{"formula": "NaBiO2", "sg": "#15", "xc": "HSE06", "calculated band-gap energy [eV]": 2.00}
{"formula": "AgCdGaTe3", "sg": "#8", "xc": "r²SCAN+rVV10", "calculated band-gap energy [eV]": 0.30}
{"formula": "Ga4GeSb2Se", "sg": "#121", "xc": "HSE06", "calculated band-gap energy [eV]": 0.65}
{"formula": "Y7ScO12", "sg": "#15", "xc": "r²SCAN0", "calculated band-gap energy [eV]": 6.61}